First-principles data

FeIn3 (space group P42/mnm)
functional: DFT-r2SCAN
E above hull: 69 meV per atom

TiCo₃Zn₂ (space group Cmmm)
functional: DFT-r2SCAN
E above hull: 53 meV per atom

NiAs₂O (space group C2/m)
functional: DFT-r2SCAN
E above hull: 333 meV per atom
atomization energy per atom: 3.69 eV/atom
DOS at E_F: 0.24 per eV per atom
Sommerfeld constant without mass enhancement: 2.24 mJ/(mol K²)
density: 5.56 g/cm^3

PmSm4N5 (space group I4)
functional: DFT-r2SCAN
E above hull: 0.0 meV per atom

Ba₄AuAsI₂ (space group P2/m)
functional: r²SCAN+rVV10
E above hull: 44 meV per atom
atomization energy per atom: 3.77 eV/atom
DOS at E_F: 0.21 per eV per atom
Sommerfeld constant without mass enhancement: 3.92 mJ/(mol K²)
density: 5.42 g/cm^3
SOC-corrected formation energy: -1.437 eV/atom

CeSm3N4 (space group Cmmm)
functional: DFT-r2SCAN
E above hull: 4 meV per atom

TiCo₂Zn (space group P4/mmm)
functional: DFT-r2SCAN
E above hull: 13 meV per atom

Na₄MgNp₃N₈ (space group R3̄m)
functional: DFT-r2SCAN
E above hull: 24 meV per atom

Ba2Ir2GeSi (space group P4mm)
functional: r²SCAN+rVV10
E above hull: 5 meV per atom
DOS at E_F: 0.47 per eV per atom
Sommerfeld constant without mass enhancement: 6.72 mJ/(mol K²)

V2CuAl3 (space group P63/mmc)
functional: DFT-r2SCAN
E above hull: 7 meV per atom

Ba₂AgNpSe₅ (space group Cmc2₁)
functional: r²SCAN+rVV10
E above hull: 43 meV per atom

K2HgPu3O12 (space group P-1)
functional: DFT-r2SCAN
E above hull: 63 meV per atom
atomization energy per atom: 4.75 eV/atom
density: 6.35 g/cm^3
SOC-corrected formation energy: -2.278 eV/atom

La₄SnSi₃ (space group Cm)
functional: DFT-r2SCAN
E above hull: 29 meV per atom
atomization energy per atom: 4.93 eV/atom
DOS at E_F: 0.61 per eV per atom
Sommerfeld constant without mass enhancement: 11.60 mJ/(mol K²)
SOC-corrected formation energy: -0.810 eV/atom

CaLa₂Rh (space group P6₃/mmc)
functional: DFT-r2SCAN
E above hull: 33 meV per atom
DOS at E_F: 0.86 per eV per atom
Sommerfeld constant without mass enhancement: 8.08 mJ/(mol K²)

CaIn₆Sn₂ (space group P3̄m1)
functional: DFT-r2SCAN
E above hull: 65 meV per atom

LiSr₂MnH₆ (space group Fm3̄m)
functional: DFT-r2SCAN
E above hull: 40 meV per atom

In5Ga4Sn (space group Cm)
functional: DFT-r2SCAN
E above hull: 91 meV per atom

Ba₇SeS₅ (space group Cmcm)
functional: r²SCAN+rVV10
E above hull: 50 meV per atom
atomization energy per atom: 4.79 eV/atom
DOS at E_F: 0.27 per eV per atom
Sommerfeld constant without mass enhancement: 8.5 mJ/(mol K²)
density: 4.46 g/cm^3

Y₅Ru₂O₁₂ (space group C2/m)
functional: DFT-r2SCAN
E above hull: 0.0 meV per atom

K₂CoTe₃O₁₂ (space group R3̄m)
functional: DFT-r2SCAN
E above hull: 0.0 meV per atom
atomization energy per atom: 3.89 eV/atom
density: 4.81 g/cm^3
SOC-corrected formation energy: -1.251 eV/atom

HgIn₈ (space group I4/mmm)
functional: DFT-r2SCAN
E above hull: 24 meV per atom

Hf₆Cr₅Si₇ (space group Pnma)
functional: DFT-r2SCAN
E above hull: 28 meV per atom

Ba₂Ni₂In (space group C2/m)
functional: r²SCAN+rVV10
E above hull: 106 meV per atom
atomization energy per atom: 3.54 eV/atom
DOS at E_F: 0.70 per eV per atom
Sommerfeld constant without mass enhancement: 8.30 mJ/(mol K²)
density: 5.32 g/cm^3

BaRh₂Sn (space group R3̄m)
functional: DFT-r2SCAN
E above hull: 18 meV per atom

Ti₂CoAl (space group I4/mmm)
functional: DFT-r2SCAN
E above hull: 49 meV per atom
atomization energy per atom: 4.82 eV/atom
DOS at E_F: 0.64 per eV per atom
Sommerfeld constant without mass enhancement: 6.04 mJ/(mol K²)
density: 5.17 g/cm^3

In₅Ga₂Sn (space group P1̄)
functional: DFT-r2SCAN
E above hull: 74 meV per atom

MnPt₂Cu (space group P4/mmm)
functional: DFT-r2SCAN
E above hull: 19 meV per atom
DOS at E_F: 0.34 per eV per atom
Sommerfeld constant without mass enhancement: 3.20 mJ/(mol K²)

Ba₆RhSe₂I₃ (space group C2/m)
functional: r²SCAN+rVV10
E above hull: 7 meV per atom
DOS at E_F: 0.46 per eV per atom
Sommerfeld constant without mass enhancement: 13.1 mJ/(mol K²)

VCoSi (space group Pnma)
functional: DFT-r2SCAN
E above hull: 0.0 meV per atom
atomization energy per atom: 5.24 eV/atom

Sc5ZrC4 (space group C2/m)
functional: DFT-r2SCAN
E above hull: 20 meV per atom
atomization energy per atom: 6.29 eV/atom
DOS at E_F: 0.19 per eV per atom
Sommerfeld constant without mass enhancement: 4.5 mJ/(mol K²)

Ba₂NbO₄ (space group P2₁/c)
functional: DFT-r2SCAN
E above hull: 91 meV per atom
atomization energy per atom: 6.06 eV/atom

YNb₆Cl₁₈ (space group R3̄)
functional: r²SCAN+rVV10
E above hull: 2 meV per atom
atomization energy per atom: 4.54 eV/atom
density: 3.41 g/cm^3